DFT results

We ran DFT-r2SCAN on Ag substituting for Au in Mg2AuSn (P4/mmm) (1 in 8) and found that its ΔE_sub is 0.82 eV.
We ran BLYP on a (10-10)-oriented surface of Sr5Mg (P-62m, #189) (12.1 Å film) and found that its E_vac − E_F is 0.74 eV.
We ran BEEF-vdW on Nb2PtNi (P4/mmm, #123) and found that its electronic density of states near the Fermi level (within about 0.4 eV) is 0.765 states/eV per atom.
When Hg3Zn3SeS3Te2 (Cm, #8) is calculated with DFT-HSE06, the computed E_gap is 0.91 eV.